DFT results

When unstrained Se (P3121) is measured, the thermal conductivity is 2 W/(m K) (298 K). When unstrained Se (gray (trigonal), P3121) is measured, the thermal conductivity is 4.52 W/(m K) (along c, 298 K). When unstrained Se (gray, P3121) is measured, the thermal conductivity is 1.31 W/(m K) (in the basal plane, 300 K). Calculations on trigonal Se (space group P3121) (+3% biaxial strain in the (0001) plane) with rev-vdW-DF2 yield a minimum optical phonon frequency ω_min at the Γ point (imaginary modes negative) of 114.8 cm^-1, an average lattice thermal conductivity at 300 K of 1.954 W m-1 K-1, a phonon thermal conductivity perpendicular to the c-axis at 300 K of 0.994 W m-1 K-1, a lattice contribution to the c-axis thermal conductivity at 300 K of 3.876 W m-1 K-1 and a Tr(κL)/3 at 300 K with zero isotopic mass variance of 1.991 W m-1 K-1. With OFR2, we obtain for HfNb2N (space group P4/nmm) (under biaxial strain of +3% in the (001) plane) a strain energy Es of 23.04 meV/atom and an average in-plane normal stress (+ tensile, − compressive) of 8.034 GPa.